When an O atom (bonded to 1 Ga and 3 Zn; 3.86 Å from the defect) at interstitial H (charge -1; as H on metal; nearest metals Zn at 1.8 Å, In at 1.9 Å, Zn at 2.7 Å, Ga at 2.7 Å and In at 2.8 Å) in low-density a-InGaZnO4 (ρ = 5.24 g/cm³) is calculated with DFT-r2SCAN (remark: not checked against measurements; a learned potential made the glass; usually not the lowest form at this charge; includes a lasting rearrangement of the glass; without the cell's charged background, about 0.2 eV higher per unit of positive charge; with the core hole its sign may differ), the initial-state O 1s core-level shift (CLS) from the mean O binding energy in the defect-free film is -0.07 eV and the initial-state O 1s core-level shift (CLS) from the same atom's binding energy in the pristine structure is -0.08 eV.